DFT results

r²SCAN molecular dynamics predicts that the recoil ejection of MoO6S from the surface of monolayer of MoS2, then modified (added O: 5.7 per nm²) (kick along the outward normal to the group MoO6S as a whole, which has 1 Mo-O bond to the surface and whose Mo lies 2.66 Å below the highest atom, 1.40 nm² cell at 0 K, one trajectory after a recoil of 2.389 eV) (remark: may be off, as the trajectory didn't conserve energy well) has a kinetic energy of the MoO6S along the normal (at 38.04 fs) of 1.62 eV, a kinetic energy of the MoO6S along the normal (at 92.04 fs) of 0.68 eV and a kinetic energy of the MoO6S along the normal (at 170.04 fs) of 0.38 eV.